Calculated properties

r2SCAN gives the Mg-In compound Mg2In (P-1, no. 2) a shear modulus of elasticity of 18.9 GPa, a Young's modulus of 49.8 GPa, a Poisson's ratio of 0.32, a ρ_calc of 4.03 g/cc, a B of 45.1 GPa and an elastic anisotropy index Aᵁ of 0.24.

r2SCAN predicts that calcium iridium aluminum silicide (Ca3IrAl3Si2) (P-62m, no. 189) has a shear modulus of elasticity of 49.3 GPa, a Young's modulus of 123 GPa, a Poisson's ratio of 0.24, a ρ_calc of 4.19 g/cc, a B of 79.0 GPa and an elastic anisotropy index Aᵁ of 0.54.